Formula; Symmetry; System; Method; Lowest optical phonon at the zone centre (negative if imaginary) [cm⁻¹]
SrMgSe2; R-3m; (0001)-plane biaxial strain: +0.75%; PBEsol; 114.6
ordered W0.5Mo0.5Se2; Pmmn; -; PBE+D3(BJ); 27.95
ferroelectric LiTaO3; R3c; -0.75% uniaxial strain along [11-20]; PBE; 135.1
Li2H2OS; Pm; -; SevenNet-l3i5+D3(BJ) (machine-learned potential); -181.8